Simulation summary

crystal, space group, experiment, functional, remark, heat of formation [eV per atom]
cubic Sc3InO, "Pm-3m, #221", -, DFT (LDA), -, -1.76
Nb4Rh4Sn3Sb, P-43m, -, DFT (PBEsol), -, -0.48
rhombohedral MgAl2HfO6, "R3, #146", -, r2SCAN+D3(BJ)-ATM, doubtful: it includes the strain energy of another functional's geometry, -3.36
cubic ZrPtCuAl, "F-43m, #216", -, DFT (PBEsol), -, -0.75
Mo2WSi6, C222, -, hybrid DFT (HSE06), -, -0.45
Ti2WNi, P4/mmm, -, hybrid DFT (HSE06), -, -0.15
rhombohedral BP, "R-3m, #166", "BP (cubic, F-43m): formation enthalpy -115.5 kJ/mol (298 K)", MS2, -, -0.42
tetragonal YPdMgGe2, "I-4m2, #119", -, PBEsol+SOC, doubtful: it includes the strain energy of another functional's geometry, -0.75
orthorhombic Sn4SSe2Te, "Cmmm, #65", -, DFT (r2SCAN), -, -0.36
tetragonal MgHgS2, "P-4m2, #115", -, PET-OMAD-S (machine-learned potential), -, -0.80
orthorhombic WRuIr2, "Amm2, #38", -, DFT (PBEsol), -, -0.34
triclinic Ba2CuAgO8, "P1, #1", -, DFT (r2SCAN), -, -1.15
tetragonal YRu2GeSi, "I4mm, #107", -, hybrid DFT (HSE06), doubtful: it includes the strain energy of another functional's geometry, -0.96
monoclinic Ca2HfZrSb4, "P2/m, #10", -, MACE-MPA-0 (machine-learned potential), -, -0.77
Hf3TaCN3, Pm-3m, -, DFT (r2SCAN), -, -1.58
tetragonal Sr2Ag, "I4/mmm, #139", -, DFT (LDA), -, -0.17
tetragonal Li2AgPSe4, "I-42m, #121", -, DFT (PBEsol), -, -0.52
rhombohedral CuYTe2, "R3m, #160", -, DFT (LDA), -, -0.58
TiNbCu6, P4/mmm, -, DFT (r2SCAN), -, 0.01
HfC2, P6/mmm, -, rMS-RPBEl, -, 0.75
monoclinic Y3ScAl4Ge4, "Cm, #8", -, N12, -, -0.72
SrLaIr, P3m1, -, SOGGA, -, -0.23
tetragonal AuIn2, "I4/mcm, #140", AuIn2 (Fm-3m): formation enthalpy -0.26 eV/atom (298.15 K), TM, -, -0.16
Zn2HfSnO6, R3, -, hybrid DFT (HSE06), -, -2.11
SrAu, R-3m, -, PBEsol+D3(BJ), doubtful: it relaxed to a cell whose proportions differ from the given one's by over 8%, -0.47
cubic Hf3N4, I-43d, -, DFT (LDA), -, -2.06
cubic YMnF6, "Fm-3m, #225", -, DFT (PBEsol), -, -3.21
CuAl2AsSe2, I-4m2, -, DFT (PBEsol), -, -0.53
SnGeHfO6, P312, -, hybrid DFT (HSE06), -, -2.18
cubic K2HgTe, "Fm-3m, #225", -, PET-OMat-S+D3(BJ) (machine-learned potential), -, -0.79
orthorhombic Ti2Co2Cu, "Immm, #71", -, hybrid DFT (HSE06), -, 0.10
cubic TiW, "Fd-3m, #227", -, OFR2, -, -0.03